First-principles data

compound & case & method & remark & ΔE$_{B}$(Sr 3d) relative to the perfect crystal (initial state, mean of 8 atoms 3.4 Å from the defect centre) [eV] & initial-state Ti 2p core-level binding energy shift relative to the pristine crystal for an atom 3.9 Å from the defect center [eV] & initial-state Ti 2p core-level binding energy shift relative to the pristine crystal for an atom 4.0 Å from the defect center [eV] \\
\hline
antiferrodistortive SrTiO$_{3}$ & point defect $\mathrm{Zr_{Ti}}$, in the q = 0 charge state & r2SCAN meta-GGA & such values missed their lab check, which had only other elements & 0.05 & -0.03 & -0.05 \\